Simulation summary

AlTi6Sb2 (P-62m, #189) | r2SCAN meta-GGA | density of electronic states at εF 0.35 per eV per atom
Al3Cr4V2C3 (C2/c, #15) | r2SCAN meta-GGA | density of electronic states at εF 0.60 per eV per atom
IrY6S4 (Cmcm, #63) | r2SCAN meta-GGA | density of electronic states at εF 0.41 per eV per atom
TiPt5Zn2 (I4/mmm) | r2SCAN meta-GGA | density of electronic states at εF 0.50 per eV per atom
PtY5Se4 (I4/mmm, #139) | r2SCAN meta-GGA | density of electronic states at εF 0.53 per eV per atom
LaPdGeSi (Cmcm) | r2SCAN meta-GGA | density of electronic states at εF 0.37 per eV per atom
Tl2Ca2N (P-3m1, #164) | r2SCAN meta-GGA | density of electronic states at εF 0.30 per eV per atom
AlCu4Ca (Cmmm, #65) | r2SCAN meta-GGA | density of electronic states at εF 0.46 per eV per atom
Sn12Zn4Ba (Im-3, #204) | r2SCAN meta-GGA | density of electronic states at εF 0.41 per eV per atom
Sc2AgZn3 (Fmmm) | r2SCAN meta-GGA | density of electronic states at εF 0.51 per eV per atom
Ti2V2Co (I4/mmm) | r2SCAN meta-GGA | density of electronic states at εF 1.08 per eV per atom
GaNi6Sc2 (C2/m, #12) | r2SCAN meta-GGA | density of electronic states at εF 0.62 per eV per atom